Simulation summary

When V_N defect in the interface region of Al2SiO5 on GaN(0001) (d = 1.5 Å into GaN, interface 1: Ga-polar GaN(0001)/Al2SiO5) is calculated with HSE06 hybrid DFT (remark: one site in one model; one charge is only metastable; this method missed its lab check), the transition level above valence band of GaN (-1/-2) is 4.36 eV and the transition level above valence band of GaN (-2/-3) is 4.41 eV.
When interstitial H near the interface of SiO2 on GaN(1-100) (3.5 Å into the amorphous SiO2 from interface 2, bonded to 1 O at charge +1, bonded to 1 Si at charge -1) is calculated with r2SCAN meta-GGA (remark: one site in one model; one charge is only metastable; its depth differs with its charge; the same calculation in HSE06 missed its lab check), the transition level above valence band of GaN (+1/0) is 3.89 eV.
We ran HISS on interstitial H near the interface of Si3N4 on the polar faces of GaN (4.9 Å into the GaN from interface 2, the N face, (000-1), of GaN against Si3N4, bonded to 1 N at charge +1, bonded to 3 Ga at charge -1) (remark: one site in one model; the same calculation in HSE06 missed its lab check) and found that its transition level above valence band of GaN (+1/-1) is 3.73 eV.
When a near-interface O interstitial at Al2O3 on GaN(0001) (0.0 Å into the GaN from interface 2, the N face, (000-1), of GaN against Al2O3, bonded to 3 Ga at charge +2, bonded to 3 Al at charge -2) is calculated with TASK (remark: one site in one model; a metastable level in HSE06; not converged with the cell's size; the same calculation in HSE06 missed its lab check), the transition level above valence band of GaN (0/-1) is 1.50 eV.